First-principles data

DFT-PBEsol gives the (10-10) surface of LuAuIn [P-62m] (6.7 Å film) an E_vac − EF of 3.84 eV.
DFT-r2SCAN predicts that the (110) surface of HfTiNbSi6 [Imm2] (4.6 Å film) has an E_vac − EF of 4.00 eV.
DFT-HSE06 gives the (11-20) CCuNb2S2 surface [No. 156] (6.6 Å film) an E_vac − EF of 4.56 eV.
DFT-HSE06 predicts that a (11-20) slab of strontium nickel copper silicide Sr2NiCu3Si2 [No. 156] (8.1 Å film) has an E_vac − EF of 3.29 eV.
DFT (LDA) gives the (100) surface of HfCoSi [P4/nmm] (9.2 Å film) an E_vac − EF of 3.98 eV.
PBEsol+D3(BJ) gives the (11-20) surface of BaSrAu4 [P6/mmm] (9.5 Å film) an E_vac − EF of 3.35 eV.
rev-vdW-DF2 gives the (110) intermetallic Pd5Ag4Zn surface [No. 123] (6.0 Å film) an E_vac − EF of 5.06 eV.
BEEF-vdW gives the (010) intermetallic Zr5TiZn6 surface [No. 65] (13.8 Å film) an E_vac − EF of 4.08 eV.
DFT-PBEsol gives a (100) film of PtZn3 (about 8 Å thick, with Co for the outermost Pt) an E_vac − EF of 4.47 eV.
r2SCAN+rVV10 predicts that the (100) AsCaNNi surface [No. 129] (5.5 Å film) has an E_vac − EF of 3.24 eV.
DFT-HSE06 predicts that a (101) slab of hafnium germanide Hf2Ge [No. 140] (10.2 Å film) has an E_vac − EF of 3.49 eV.
DFT-PBEsol gives a (11-20) slab of iridium boride IrB3 [No. 187] (5.8 Å film) an E_vac − EF of 5.57 eV.
DFT-r2SCAN gives a (001) slab of cobalt nickel silicide CoNiSi [No. 62] (14.0 Å film) an E_vac − EF of 4.70 eV.
r2SCAN+rVV10 gives a (110) slab of molybdenum manganese arsenide MoMnAs [No. 216] (5.9 Å film) (remark: doubtful) an E_vac − EF of 4.41 eV.
HISS gives the (010) intermetallic Ca2Cu2Sn surface [No. 15] (11.2 Å film) an E_vac − EF of 3.21 eV.
HSEsol gives the (10-10) surface of MgNi2In [P63/mmc] (11.1 Å film) an E_vac − EF of 4.44 eV.
DFT-PBEsol predicts that a (10-10) slab of tungsten titanium oxide WTi2O6 [No. 162] (17.2 Å film) (remark: doubtful) has an E_vac − EF of 3.45 eV.
DFT-r2SCAN gives the (110) Ni3Se4Te2 surface [No. 12] (3.6 Å film) an E_vac − EF of 4.85 eV.
PBEsol+SOC predicts that the (100) intermetallic Ce2Pd2In surface [No. 127] (3.8 Å film) has an E_vac − EF of 2.73 eV.
DFT-PBEsol gives the (110) surface of W2MoGe2Si4 [I4mm] (6.9 Å film) an E_vac − EF of 4.38 eV.
optB88-vdW gives the (100) intermetallic Sr2Ag2Ga surface [No. 15] (10.0 Å film) an E_vac − EF of 1.69 eV.
N12 predicts that the (11-20) surface of Ti4InGeC2 [P-6m2] (4.6 Å film) has an E_vac − EF of 3.27 eV.
HSE03 predicts that a (110) slab of titanium selenide Ti5Se4 [No. 87] (20.3 Å film) has an E_vac − EF of 3.58 eV.
DFT-HSE06 predicts that the (10-10) intermetallic BaPd2Ga surface [No. 194] (11.4 Å film) has an E_vac − EF of 3.05 eV.